First-principles data

HfZrTi2S8 (P-1) | r²SCAN+rVV10+SOC (remark: doubtful: it includes the strain energy of another functional's geometry) | excess enthalpy over a mechanical mixture of C2/m ZrTiS₄ and C2/m HfTiS₄ 0.182 meV/atom